ordered Mg0.625Zn0.375S0.75Se0.125Te0.125 (No. 8) | DFT-PBEsol | directionally averaged hole effective mass (harmonic mean) 0.474 m0 | excess enthalpy over a mechanical mixture of Cm Zn8S6SeTe and Cm Mg8S6SeTe 8.968 meV atom⁻¹
YInSc4Ga2N8 (No. 21) | DFT-PBEsol | directionally averaged hole effective mass (harmonic mean) 0.331 m0
Sn3ZnO4 (No. 38), nanosheet, 2 layers | PBE+D3(BJ) | directionally averaged hole effective mass (harmonic mean) 1.030 m0
rhombohedral moly disulfide, nanosheet, 4 layers | optB86b-vdW | directionally averaged hole effective mass (harmonic mean) 0.699 m0
berndtite (stannic sulfide) (No. 164), nanosheet, 4 layers | LDA (VWN) | directionally averaged hole effective mass (harmonic mean) 1.878 m0
Na2Zn2CSe (No. 99) | PW91 | directionally averaged hole effective mass (harmonic mean) 0.779 m0
YGaScInN4 (No. 25) | PW91 (remark: doubtful) | directionally averaged hole effective mass (harmonic mean) 0.572 m0
PbNiI4 (No. 12), nanosheet, 2 layers | rev-vdW-DF2 (remark: doubtful) | directionally averaged hole effective mass (harmonic mean) 0.552 m0
boron nitride (No. 187), nanosheet, 2 layers | rev-vdW-DF2 | directionally averaged hole effective mass (harmonic mean) 1.309 m0
ordered Mg0.5Cd0.5O (No. 156) | DFT-PBEsol | directionally averaged hole effective mass (harmonic mean) 0.636 m0
CaMgRh4O8 (No. 216) | DFT (LDA) | directionally averaged hole effective mass (harmonic mean) 3.021 m0
ordered GaTe0.25Se0.75 (No. 10) | DFT (LDA) | directionally averaged hole effective mass (harmonic mean) 0.185 m0
ordered Mg0.5Cd0.5SiAs2 (No. 82) | DFT-PBEsol | directionally averaged hole effective mass (harmonic mean) 0.193 m0 | shear modulus (VRH average) 29.67 GPa | Young's modulus (Voigt–Reuss–Hill average) 77.23 GPa | max. Γ phonon freq. (computed cell) 385.2 cm^-1 | excess enthalpy over a mechanical mixture of I-42d MgSiAs2 and I-42d CdSiAs2 -1.176 meV atom⁻¹ | Poisson's ratio (Voigt–Reuss–Hill average) 0.301
GeSb2S2Te2 (No. 160) | rev-vdW-DF2 | directionally averaged hole effective mass (harmonic mean) 0.259 m0
Cs2PbSnBr3Cl3 (No. 65) | DFT (LDA) | directionally averaged hole effective mass (harmonic mean) 0.085 m0
CdI2-type magnesium diiodide, nanosheet, 1 layer | PW91 | directionally averaged hole effective mass (harmonic mean) 0.601 m0
ordered ZnSn0.5Ge0.5S3 (No. 146) | PBE+D3(BJ) (remark: doubtful: the gap is so narrow that the bands may be inverted) | directionally averaged hole effective mass (harmonic mean) 0.668 m0
ordered Pb2Hf0.5Ti0.5SnO6 (No. 107) | LAK | directionally averaged hole effective mass (harmonic mean) 0.819 m0
WSSe (No. 160), nanosheet, 1 layer | DFT (LDA) | directionally averaged hole effective mass (harmonic mean) 0.473 m0
WMoS3Te (Pmn21) | vdW-DF2 | directionally averaged hole effective mass (harmonic mean) 0.866 m0
ordered CsBr0.75Cl0.25 (No. 229) | revPBE | directionally averaged hole effective mass (harmonic mean) 1.129 m0
GeBiSbTe4 (No. 11) | DFT (LDA) | directionally averaged hole effective mass (harmonic mean) 0.066 m0
MoSeTe (No. 160), nanosheet, 1 layer | DFT (LDA) | directionally averaged hole effective mass (harmonic mean) 0.843 m0
Ba3B6SnGeO16 (No. 1) | DFT-PBE (remark: doubtful) | directionally averaged hole effective mass (harmonic mean) 6.681 m0